First-principles data

formula, case, method, remark, result
a-Si3N4 with 4.3 NH2/nm² and 4.3 NH/nm², "reaction [C5H7O2]* + Mo(cht)(CO)3 → [C5H7O2]Mo(cht)(CO)2* + CO (Mo(cht)(CO)3 = tricarbonyl(cycloheptatriene)molybdenum) at a full inhibitor layer of acetylacetone (enol) (bound by Hacac + NH2* → C5H7O2* + NH3; 3.4 per nm²), less one molecule per cell,, 10 Pa gas pressure, 1.16 nm² cell", transition-state theory on optB88-vdW//r2SCAN+rVV10, not checked against measurements; an unconfirmed saddle; its edge-sharing tetrahedra may be unusually reactive; one patch of a glass that a learned potential made; the slab has a lower form; with estimated vibrations, Arrhenius activation energy of the reaction from the adsorbed state (250 °C) 1.56 eV; log10 of the rate constant of the reaction from the adsorbed state in s⁻¹ (250 °C) -1.7; log10 of the reverse rate constant in s⁻¹ (250 °C) 8.5; log10 of the reaction probability per collision (250 °C) -10.6
OH-terminated amorphous SiO2 (4.1 OH nm⁻²), "reaction O-H* + GaCl3 → O-GaCl2* + HCl, 10 Pa gas pressure, 1.45 nm² cell", transition-state theory on ωB97M-V//r2SCAN+rVV10, r2SCAN+rVV10 missed its lab check on sticking probabilities; one patch of a glass that a learned potential made; the adsorbed and transition states count from slightly different forms of the surface; the reference surface relaxed to a lower form; the slab has a lower form, Arrhenius activation energy of the reaction from the adsorbed state (250 °C) 0.82 eV; log10 of the rate constant of the reaction from the adsorbed state in s⁻¹ (250 °C) 3.9
clean (0001) surface of ruthenium, "reaction Ta(NMe2)5 → Ta(NMe2)4* + NMe2* (Ta(NMe2)5 = pentakis(dimethylamido)tantalum), 10 Pa gas pressure, 1.01 nm² cell", transition-state theory on r2SCAN+rVV10, this method missed its lab check on sticking probabilities; crowded by its periodic images, Arrhenius activation energy of the reaction from the adsorbed state (250 °C) 0.06 eV; log10 of the prefactor of the reaction from the adsorbed state in s⁻¹ (250 °C) 12.6; log10 of the rate constant of the reaction from the adsorbed state in s⁻¹ (250 °C) 12.0; log10 of the reverse rate constant in s⁻¹ (250 °C) 2.1; log10 of the reaction probability per collision (250 °C) 0.0
clean (110) surface of tungsten, "reaction HfCp(NMe2)3 → C11H22HfN3* + H* (by C-H scission; HfCp(NMe2)3 = (cyclopentadienyl)tris(dimethylamido)hafnium) at a full inhibitor layer of trimethoxy(propyl)silane (bound by Si(nPr)(OMe)3 → SiC5H13O2* + CH2O* + ½ H2; 2.0 per nm²), 10 Pa gas pressure, 1.48 nm² cell", transition-state theory on optB88-vdW//r2SCAN+rVV10, "not checked against measurements; the inhibitors move aside, over an unknown barrier; with estimated vibrations", Arrhenius activation energy of the reaction from the adsorbed state (250 °C) 1.61 eV; log10 of the rate constant of the reaction from the adsorbed state in s⁻¹ (250 °C) -7.3; log10 of the reaction probability per collision (250 °C) -16.3
bare TiN(100), "reaction Ru(EtCp)2 → C14H17Ru* + H* (by C-H scission, on the surface's metal atoms; Ru(EtCp)2 = bis(ethylcyclopentadienyl)ruthenium) at a full inhibitor layer of aniline (bound by aniline → C6H6N* + ½ H2; 4.5 per nm²), 1.78 nm² cell, gas at 10 Pa", transition-state theory on optB88-vdW//r2SCAN+rVV10, "not checked against measurements; from a constrained structure, not a true saddle; with estimated vibrations", Arrhenius activation energy of the reaction from the adsorbed state (250 °C) 2.81 eV; log10 of the rate constant of the reaction from the adsorbed state in s⁻¹ (250 °C) -13.5; log10 of the reaction probability per collision (250 °C) -26.1
OH-terminated amorphous Al2O3 (7.2 OH nm⁻²), "reaction [C2H3O2]* + Hf(NMe2)4 → NMe2* + [C2H3O2]Hf(NMe2)3* (Hf(NMe2)4 = tetrakis(dimethylamido)hafnium) at a full inhibitor layer of acetic acid (bound by AcOH + OH* → C2H3O2* + H2O; 5.4 per nm²), less one molecule per cell,, 10 Pa gas pressure, 1.11 nm² cell", transition-state theory on optB88-vdW//r2SCAN+rVV10, not checked against measurements; one patch of a glass that a learned potential made; the reference layer relaxed to a lower form; the slab has a lower form; with estimated vibrations, "Arrhenius activation energy of the reaction from the adsorbed state (250 °C) 1.70 eV; log10 of the rate constant of the reaction from the adsorbed state in s⁻¹ (250 °C) -3.3; log10 of the forward rate per site in s⁻¹, ignoring the reverse reaction (250 °C) -11.4"
clean (110) surface of molybdenum, "reaction MoO2Cl2 → MoO2Cl2* (between the inhibitors) at a full inhibitor layer of butanal (bound by butanal → C4H7O* + ½ H2; 5.9 per nm²), 10 Pa gas pressure, 1.54 nm² cell", transition-state theory on optB88-vdW//r2SCAN+rVV10, "not checked against measurements; from a constrained structure, not a true saddle; the adsorbed precursor is ionized, so this holds only at about one per cell; the top may be a constrained point on the way into the layer; with estimated vibrations", Arrhenius activation energy of the reaction from the adsorbed state (400 °C) 1.36 eV; log10 of the rate constant of the reaction from the adsorbed state in s⁻¹ (400 °C) 1.7
bare Cu(111), "reaction RuO4 → RuO3* + O* at a full inhibitor layer of hexafluoroacetylacetone (enol) (bound by Hhfac → C5HO2F6* + ½ H2; 2.7 per nm²), less one molecule per cell,, 1.48 nm² cell, gas at 10 Pa", transition-state theory on r2SCAN+rVV10, "not checked against measurements; an unconfirmed saddle; the inhibitors move aside, over an unknown barrier; with estimated vibrations", "Arrhenius activation energy of the reaction from the adsorbed state (250 °C) 0.74 eV; log10 of the prefactor of the reaction from the adsorbed state in s⁻¹ (250 °C) 13.2; log10 of the rate constant of the reaction from the adsorbed state in s⁻¹ (250 °C) 6.1; log10 of the reverse rate constant in s⁻¹ (250 °C) 10.6; log10 of the forward rate per site in s⁻¹, ignoring the reverse reaction (250 °C) 4.2"
OH-terminated amorphous TiO2 (4.1 OH nm⁻²), "reaction O-H* + HfI4 → O-HfI3* + HI, 10 Pa gas pressure, 1.46 nm² cell", transition-state theory on optB88-vdW//r2SCAN+rVV10, r2SCAN+rVV10 missed its lab check on sticking probabilities; one patch of a glass that a learned potential made, Arrhenius activation energy of the reaction from the adsorbed state (250 °C) 0.40 eV; log10 of the rate constant of the reaction from the adsorbed state in s⁻¹ (250 °C) 9.1; log10 of the reverse rate constant in s⁻¹ (250 °C) 10.6; log10 of the reaction probability per collision (250 °C) 0.0
amorphous HfO2 with 6.7 OH per nm², "reaction O-H* + HfCl4 → O-HfCl3* + HCl at a full inhibitor layer of butylamine (bound by BuNH2 + OH* → C4H10N* + H2O; 4.2 per nm²), less one molecule per cell,, 1.19 nm² cell, gas at 10 Pa", transition-state theory on r2SCAN+rVV10, not checked against measurements; an unconfirmed saddle; one patch of a glass that a learned potential made; with estimated vibrations, Arrhenius activation energy of the reaction from the adsorbed state (250 °C) 1.08 eV; log10 of the prefactor of the reaction from the adsorbed state in s⁻¹ (250 °C) 13.1; log10 of the rate constant of the reaction from the adsorbed state in s⁻¹ (250 °C) 2.7; log10 of the reverse rate constant in s⁻¹ (250 °C) 11.8; log10 of the reaction probability per collision (250 °C) 0.0
clean (111) surface of platinum, "reaction Hf(NMe2)4 → C8H23HfN4* + H* (by C-H scission; Hf(NMe2)4 = tetrakis(dimethylamido)hafnium) at a full inhibitor layer of (dimethylamino)trimethylsilane (bound by SiMe3(NMe2) → SiC5H14N* + ½ H2; 1.8 per nm²), less one molecule per cell,, 10 Pa gas pressure, 1.67 nm² cell", transition-state theory on rev-vdW-DF2//r2SCAN+rVV10, not checked against measurements; with estimated vibrations, Arrhenius activation energy of the reaction from the adsorbed state (250 °C) 0.71 eV; log10 of the rate constant of the reaction from the adsorbed state in s⁻¹ (250 °C) 6.2; log10 of the reverse rate constant in s⁻¹ (250 °C) 5.1; log10 of the reaction probability per collision (250 °C) 0.0
AlN(0001) slab in which three of every four top aluminum atoms carry NH2 and the fourth carries NH3, "reaction N-H* + hexyne → N-(hexyne·H)* (hexyne = 3-hexyne), 10 Pa gas pressure, 1.00 nm² cell", transition-state theory on r2SCAN+rVV10, this method missed its lab check on sticking probabilities; a higher saddle may lie on the way; a lower path may exist; the polar slab has an unscreened field, "Arrhenius activation energy of the reaction from the adsorbed state (250 °C) 1.85 eV; log10 of the prefactor of the reaction from the adsorbed state in s⁻¹ (250 °C) 11.3; log10 of the rate constant of the reaction from the adsorbed state in s⁻¹ (250 °C) -6.5; log10 of the reverse rate constant in s⁻¹ (250 °C) -2.9; log10 of the forward rate per site in s⁻¹, ignoring the reverse reaction (250 °C) -14.6"